* Ba2Os2Cu4As3P2 (I4/mmm), (001) surface: r2SCAN meta-GGA surface energy σ 0.70 J/m2
* (113) B$_{2}$La$_{2}$Pt$_{5}$ surface (P4/mmm): DFT-LDA electron work function 3.78 eV